Computed values

| Formula | Space group | Functional | Shortest interatomic contact [angstrom] |
|---|---|---|---|
| InGaAl₂P₂Sb₂ | Cm | r2SCAN | 2.447 |